crystal  symmetry  functional  energy of formation [eV per atom]
In₂Cd₃Cl₈  C2/m, monoclinic  r2SCAN+rVV10  -1.27
SrLi₄Sb₂  R3̄m, rhombohedral  r²SCAN  -0.92
Cu2HgI3Cl  Cm  r2SCAN+rVV10  -0.35
CoCu₂SeO₆  P1̄, triclinic  r2SCAN+U  -0.81
K4CdF6  R-3c  r²SCAN  -2.82
Np₂RbCs₂O₇  P1̄, triclinic  r2SCAN+U  -2.74
AlIr₅Zr₂  Pbam, orthorhombic  r²SCAN  -0.93
Ra2DyCu2CoO7  Pmmm  r2SCAN+U  -2.12
Pa2N3F  C2/m  r²SCAN  -2.49
C₆H₆ClN  Pnma, orthorhombic  r2SCAN+rVV10  -0.10
AuSn4Te5  I4/mmm  r2SCAN+rVV10  -0.18
CoTcCsP₂  I4̄m2, tetragonal  r²SCAN  -0.59
VPt9In2  P4/mmm  r²SCAN  -0.49
Fr2LiMnH6  P-3m1  r²SCAN  -0.27
ZrCaTeO₆  P3̄1c, trigonal  r²SCAN  -2.52
Rh₂Mg₉Ba  I4₁/amd, tetragonal  r²SCAN  -0.25
Hg2RhF8  P-1  r²SCAN  -1.66
AmRbGeS₄  P2₁, monoclinic  r2SCAN+rVV10  -1.33
Cr₅N₆  P6₃/mcm, hexagonal  r²SCAN  -0.57
MgZrRuIr  F-43m  r²SCAN  -0.61
PtPdBa₃  C2/m, monoclinic  r²SCAN  -0.63
ZnIr₂Sc₃  Cmmm, orthorhombic  r²SCAN  -0.90
BiLaOTe₂  P4/nmm, tetragonal  r2SCAN+rVV10  -1.74
La₃CaO₄Se₃  Amm2, orthorhombic  r²SCAN  -2.89
NbFe₂Si  Fm3̄m, cubic  r²SCAN  -0.26
ScCuGa2  Cmcm  r²SCAN  -0.52
Na2FeCl4  Pbam  r2SCAN+U  -1.71
Ag₅Pd₂Ba₄  P2/m, monoclinic  r²SCAN  -0.32
YNi4Al  F-43m  r²SCAN  -0.40
Sc₃YTe₂  C2/m, monoclinic  r2SCAN+rVV10  -0.94
AuNi₂Sc  P4/mmm, tetragonal  r²SCAN  -0.48
Pd₈Fe₂Sc  C2/m, monoclinic  r²SCAN  -0.38